CH2OH* dissociating to CH2* + OH* on Al/Cu-terminated η2 CuAl(001) in the b < c < a axis convention by harmonic transition-state theory on optB88-vdW//rev-vdW-DF2 (remark: the same calculation in rev-vdW-DF2 missed its lab check on barriers) -> log10(k_f/s⁻¹) at 200 °C 8.6, log10(k_f/s⁻¹) at 300 °C 9.6, log10(k_f/s⁻¹) at 400 °C 10.3, log10 of the site-normalized backward rate constant in s⁻¹ at unit coverages, 300 °C -2.4
Sn replacing In, plus added F, near the interface of an amorphous HfO2 layer on amorphous In2O3, 0.3 Å into the amorphous In2O3 from interface 1 by TASK (remark: one site in one model; a metastable level in HSE06; the glass itself may hold the carrier; its depth differs with its charge; the same calculation in HSE06 missed its lab check) -> E_t − E_v (+1/0), a-In2O3 0.25 eV
ordered Hf0.5Zr0.5O2 (Pc, #7), Ta at the Hf position, polar orthorhombic phase, Hf and Zr in alternate (001) planes, charge -1, spin 1, about C1 symmetry, nucleus: Zr with 7 O at 2.05 to 2.33 Å, 3.36 Å from the atom with the most spin by r2SCAN on HSE06 geometries (remark: not checked against measurements) -> e²qQ/h (⁹¹Zr) 18.6 MHz
cubic gallium arsenide, interstitial Ar (Ar_{i}) diffusion, path: the lowest for long-range travel, charge 0 by DFT-r2SCAN (remark: this method missed its lab check) -> lowest eigenvalue of the saddle-point elastic dipole tensor relative to the orientation-averaged ground state (positive for lattice expansion) -3.0 eV, ΔP_2 (ΔP_1 ≤ ΔP_2 ≤ ΔP_3), principal values of the saddle-point elastic dipole minus the orientation-averaged ground-state dipole, positive = expansive -1.2 eV, highest principal value of the activation elastic dipole tensor (saddle point minus orientation-averaged ground state, positive for expansion) 10.7 eV
Ga_i point defect near the interface of a-Al2O3 on a-InGa3Zn2O8, 5.2 Å into the amorphous Al2O3 from interface 2, bonded to 4 O at charge +3, bonded to 1 O at charge +1 by DFT-r2SCAN (remark: one site in one model; one charge is only metastable; the same calculation in HSE06 missed its lab check) -> E_t − E_v (+3/+2), a-InGa3Zn2O8 2.62 eV, E_t − E_v (+3/+1), a-InGa3Zn2O8 2.40 eV, E_t − E_v (+2/+1), a-InGa3Zn2O8 2.19 eV
amorphous In-Ga oxide (In:Ga = 2:1), O atom (bonded to 3 In; 2.44 Å from the defect) at an O vacancy (charge +2; the missing O was bonded to 2 In and 1 Ga; nearest metals Ga at 1.9 Å, In at 2.5 Å, In at 2.8 Å, In at 3.2 Å and In at 3.6 Å) by DFT-r2SCAN (remark: not checked against measurements; a learned potential made the glass; includes a lasting rearrangement of the glass; without the cell's charged background, about 0.2 eV higher per unit of positive charge; with the core hole its sign may differ) -> initial-state O 1s core-level binding energy shift relative to the O average in the defect-free film -0.11 eV, initial-state chemical shift of the O 1s XPS binding energy from the same atom's defect-free value 0.28 eV
niobium (Nb) (Im-3m, #229), substitutional Pd (Nb site) at the 1/2⟨111⟩ dislocation of edge character, Burgers vector 1/2⟨111⟩, line along ⟨112⟩, glide plane (110), one defect per 8.0 Å of line by DFT-PBEsol -> Pd nearest-neighbour distance at the dislocation core 2.57 Å, q_Löwdin(Pd) at the dislocation core 0.33 e, distance of the lowest-energy site from the dislocation core centre 0.8 Å, Voronoi excess volume of its most favourable core site before segregation -3.1 %
rhombohedral YOF (R-3m), interstitial Ni by DFT-r2SCAN (remark: a lower state may be missing) -> no. of unpaired e⁻ (charge +4) 0.0, no. of unpaired e⁻ (charge +3) 1, no. of unpaired e⁻ (charge +2) 2, no. of unpaired e⁻ (charge +1) 1, no. of unpaired e⁻ (charge 0) 0.0, no. of unpaired e⁻ (charge -2) 0.0
third intermediate in the aqueous cleavage of the Si-Si bond of SiF3-Si(SiH3)2GeH3 (a cluster model of SiGe) by F⁻, 3 further explicit waters, etchant at 1 mol/L, associative path; at this point: with the bond broken and a new group on the center by B3LYP-D4/C-PCM -> interatomic distance r(Si-Si) for the bond to the departing group 5.256 Å, silicon–oxygen distance in the new bond 1.707 Å, angle subtended at the central atom by the added group and the leaving group 39 deg
bare monoclinic HfO2(-111), reaction WF6 → WF5* + F* (dissociative adsorption), 1.31 nm² cell by transition-state theory on RPBE//r2SCAN+rVV10 (remark: r2SCAN+rVV10 missed its lab check on barriers) -> log₁₀ of the first-order rate constant for reaction from the adsorbed state, in s⁻¹, at 100 °C 9.1, log₁₀ of the first-order rate constant for reaction from the adsorbed state, in s⁻¹, at 200 °C 9.9, log₁₀ of the first-order rate constant for reaction from the adsorbed state, in s⁻¹, at 300 °C 10.4, log₁₀ of the first-order rate constant for reaction from the adsorbed state, in s⁻¹, at 400 °C 10.7
amorphous SiO2 surface with OSiMe3 and OH coverages of 2.1 and 2.1 nm⁻², respectively, etch step (*O)3Si(OSi(CH3)3) + HCl(g) → (*O)3SiCl + Si(CH3)3(OH)(g) (HCl replacing OSi(CH3)3), at the Si that starts bonded to O at 1.59, O at 1.61, O at 1.65 and O at 1.65 Å, whose 1.59 Å bond breaks, 1.45 nm² cell by r2SCAN+rVV10 (remark: one patch of a glass that a learned potential made; one site of one small amorphous model; the saddle covers only a later part of the step) -> Si-Cl distance at the transition state (a bond that the reaction forms) 2.14 Å, O-H distance at the transition state (a bond that the reaction forms) 0.97 Å, chlorine–hydrogen separation in the transition state for the bond that breaks 3.45 Å, silicon–oxygen separation in the transition state for the bond that breaks 2.09 Å
B1 magnesium oxide, Ga at the Mg position next to a missing Mg atom, charge +1, spin 1, about C2v symmetry, nucleus: O with 6 Mg at 2.08 to 2.14 Å, 2.95 Å from the atom with the most spin, mean of 4 alike by DD-PBE0 on HSE06 geometries -> isotropic hyperfine interaction with the oxygen-17 nucleus -1.15 MHz, A_dip(¹⁷O) (A∥ = A_iso + 2A_dip) -1.97 MHz, C_Q(¹⁷O) -0.58 MHz, N↑ − N↓ in the atom's Voronoi cell 0.020 electrons
monoclinic zirconia (P2_1/c, #14), Mg at the Zr position next to Nb at the Zr position, charge -2, spin 1/2, about C1 symmetry, nucleus: Nb with 7 O at 1.99 to 2.28 Å, part of the defect and with the most spin by r2SCAN on HSE06 geometries (remark: transition-metal guests' couplings missed their lab check; the orbital term is left out, and may be large; in a test radical the isotropic part was over 25% off the all-electron value) -> dipolar ⁹³Nb hyperfine coupling T (A∥ = A_iso + 2T) 89.3 MHz
antipolar orthorhombic (Pbca) Hf0.5Zr0.5O2 with Sc on 6.25% of the cation sites and P on 6.25% of the cation sites, stress-free, one quasi-random Hf14Zr14Sc2P2O64 cell by DFT (LDA) (remark: not checked against measurements) -> computed bandgap energy (counting any defect levels) 3.42 eV
gas-phase reaction Mo(N(CH3)2)4 + Si(NH2)4 → Mo(N(CH3)2)3(NH2) + Si(NH2)3(N(CH3)2), second reactant: a molecular model of an amino group; surface modeled: silicon nitride by ωB97X-D3(BJ) -> entropy change of the reaction at 298 K and 1 bar 26.1 J/(mol K), zero-point energy difference (products minus reactants) 1.4 kJ mol⁻¹
SiBr2CH3 on (110)-oriented tetragonal MoSi2 with a mixed Mo/Si terminating layer by RPBE//rev-vdW-DF2 (remark: the same calculation in rev-vdW-DF2 missed its lab check) -> formation energy ΔE_f with respect to gaseous CH4, SiH4, HBr and H2 -1.88 eV
initially clean NbN(100) with 1.3 nm⁻² N exchanged for O, reaction N(surface) + 1/2 O2(g) → O(surface) + 1/2 N2(g), 0.78 nm² cell by RPBE//r2SCAN+rVV10 (remark: not checked against measurements; a rebuilt layer, which a real surface needn't reach) -> ΔE_r averaged over coverage from 0 to this value -2.12 eV
amorphous TiO2, reaction Ti-O + HCl → Ti-Cl + H-O of one molecule with one Ti-O bond, lowest found in a search over such bonds by rev-vdW-DF2 on r2SCAN+rVV10 geometries (remark: the same calculation in r2SCAN+rVV10 missed its lab check on reaction energies; a learned potential made the glass; the search is unsure in glasses with a metal; the attacked bond doesn't fully break) -> reaction energy ΔE referenced to the isolated molecule and the bare glass, negative if favorable -0.36 eV
CCC on Al-terminated D0₂₃-ZrAl3(110) by optB88-vdW//rev-vdW-DF2 (remark: the same calculation in rev-vdW-DF2 missed its lab check) -> E_form using CH4 gas and H2 gas as references 4.13 eV
the reaction CHCCCO* → CHCC* + CO* on Ir(100) by rev-vdW-DF2 -> breaking C–C bond length in the transition state 2.04 Å, magnitude of the imaginary frequency at the transition state in the rigid-slab approximation 382 cm^-1, net adsorbate charge at the transition state from Bader analysis -0.66 e, ZPE correction to the forward barrier -0.05 eV
Al3Ru2 (I4/mmm, #139), Ca at the Al position, the lowest of the inequivalent sites, rich limits set by the pure elements or spontaneous vacancies, ignoring other compounds by PBEsol on r2SCAN geometries (remark: not checked against measurements) -> heat of solution of bulk calcium at the Ru-rich limit 1.72 eV, heat of solution of bulk calcium at the Al-rich limit 2.84 eV
amorphous phase of Y2Si2O7, one H2 molecule by transition-state theory on r2SCAN+rVV10 (remark: not checked against measurements; a learned potential made the glass; uncertain by an order of magnitude or more; a real film may be far more permeable; in some cells a lower path may be missing) -> log₁₀[P/(mol m⁻¹ s⁻¹ Pa⁻¹)] for the dilute gas at 25 °C, 5-cell median -39.5, log₁₀[P/(mol m⁻¹ s⁻¹ Pa⁻¹)] for the dilute gas at 200 °C, 5-cell median -29.9, log₁₀[P/(mol m⁻¹ s⁻¹ Pa⁻¹)] for the dilute gas at 400 °C, 5-cell median -25.0, log₁₀[P/(mol m⁻¹ s⁻¹ Pa⁻¹)] for the dilute gas at 900 °C, 5-cell median -19.9
the second transition state in the aqueous cleavage of the Ga-As bond of Ga(OH)2(H2O)-AsH2 (a cluster model of GaAs) by acetic acid, 3 further explicit waters, etchant at 1 mol/L, a path on which the metal first binds the new group; at this point: H transfer by ωB97M-V/SMD//B3LYP-D4 -> Wiberg bond index (WBI) for the Ga-As bond to the departing group 0.81, IAO-derived charge of the gallium center 1.13 e, charge of the departing As atom in the intrinsic atomic orbital basis 0.15 e
V-substituted Ge (Fd-3m, dopant site fraction 3.12%, dopant density 1.4×10²¹ cm⁻³), periodic array of neutral dopants, at the undoped r2SCAN lattice, no spin-orbit coupling, conduction band edge taken at L by LAK on r2SCAN geometries (remark: not checked against measurements) -> band centre of the majority-spin V d states in the conduction band above the VBM 1.27 eV, minimum energy of the spin-majority V d level in the CB, measured from the valence band maximum 0.87 eV, top of the majority-spin V d level in the conduction band above the valence band edge 1.59 eV, electron filling of the spin-majority V d-derived level in the conduction band 0.0 %, fraction on V of the V d level in the majority-spin conduction band 54 %